cubic LiAuSb [P$\bar{4}$3m] by LDA -> volume per atom 20.9 Å³ per atom
rhombohedral TiMoCo$_{4}$ [R$\bar{3}$m] by MACE-MPA-0 (machine-learned potential) -> elastic stiffness coefficient c$_{44}$ 70.55 GPa, Poisson's ratio from the Hill-averaged bulk and shear moduli 0.309, aggregate compressional wave velocity V$_{P}$ 5.770 km/s, speed of sound (shear waves, polycrystal) 3.035 km/s, Θ$_{D}$ (elastic) 436.9 K
trigonal ordered Ga$_{0.5}$Al$_{0.5}$P [P3m1] by GLLB-SC -> electron effective mass 0.38 m0
MoPtSe4 [Cmmm] by PBE -> E$_{f}$ -0.14 eV atom⁻¹